{"compound": "wurtzite AlN", "system": "carbon-on-nitrogen substitution neighboring a germanium-on-aluminum substitution, charge -1, spin 1/2, about Cs symmetry, nucleus: Al with 4 N at 1.87 to 1.91 Å, 2.95 Å from the atom with the most spin, mean of 2 alike", "method": "HSE06 hybrid DFT", "remark": "this charge is never the stable one; the isotropic part lacks core polarization", "isotropic ²⁷Al hyperfine coupling a [MHz]": -10.0, "axial ²⁷Al hyperfine coupling b (A∥ = a + 2b) [MHz]": 1.60}